DFT results

compound & functional & Al-C distance in the transition state (breaking bond) [Å] & magnitude of the transition state's imaginary frequency (rigid slab) [cm-1] & net Bader charge on the adsorbate in the transition state [e] & zero-point correction to the forward barrier [eV] \\
\hline
Al(CH3)F2* → AlF2* + CH3* on D0₂₃ ZrAl3(110) (Al-terminated) & rev-vdW-DF2 & 2.38 & 74 & -1.24 & -0.02 \\